rev-vdW-DF2 run on rhombohedral Cu2MoCl6 (space group R-3, #148), ultrathin sheet, 2 layers finished: density of states within about 0.2 eV of the Fermi energy = 0.503 states/eV per atom, DOS spin polarization near E_F = 99.98 %, maximum local spin moment = 1.760 μ_B
BEEF-vdW run on tetragonal Hf3ZrRh2 (space group P4/mmm, #123) finished: density of states within about 0.2 eV of the Fermi energy = 0.796 states/eV per atom
r²SCAN run on orthorhombic Y3InS (space group Cmcm, #63) finished: density of states within about 0.2 eV of the Fermi energy = 0.746 states/eV per atom
HSE run on tetragonal AuPb3 (space group I-42m, #121), (101) face, 8.0 Å film (remark: doubtful) finished: density of states within about 0.2 eV of the Fermi energy = 0.366 states/eV per atom
r²SCAN run on monoclinic Nb5TiC6 (space group C2/m, #12), (010) face, 4.7 Å film finished: density of states within about 0.2 eV of the Fermi energy = 0.577 states/eV per atom
r²SCAN run on CaLaSe2 (space group I41/amd), (001) surface, 11.9 Å film (remark: doubtful: the k-mesh, or the interpolation on it, may be too coarse) finished: density of states within about 0.2 eV of the Fermi energy = 0.353 states/eV per atom
r2SCAN+rVV10 run on orthorhombic Ru5Ir6Co (space group Immm, #71), (001) face, 5.7 Å film (remark: doubtful) finished: density of states within about 0.2 eV of the Fermi energy = 1.262 states/eV per atom, DOS spin polarization near E_F = -14.47 %, maximum local spin moment = 2.060 μ_B
LDA run on rhombohedral AgSn2Sb (space group R-3m, #166), (11-20) face, 8.4 Å film (remark: doubtful) finished: density of states within about 0.2 eV of the Fermi energy = 0.474 states/eV per atom
r2SCAN-L run on LaZrAs (space group P4/nmm) finished: density of states within about 0.2 eV of the Fermi energy = 0.873 states/eV per atom
LDA run on IrAu8 (space group I4/mmm), (110) surface, 12.2 Å film finished: density of states within about 0.2 eV of the Fermi energy = 0.528 states/eV per atom
WC run on tetragonal Au8Sn (space group I4/mmm, #139) finished: density of states within about 0.2 eV of the Fermi energy = 0.318 states/eV per atom
GGA-PBEsol run on V5Pd7 (space group C2/m), (100) surface, 4.1 Å film (remark: doubtful) finished: density of states within about 0.2 eV of the Fermi energy = 1.206 states/eV per atom, DOS spin polarization near E_F = 6.37 %, maximum local spin moment = 1.520 μ_B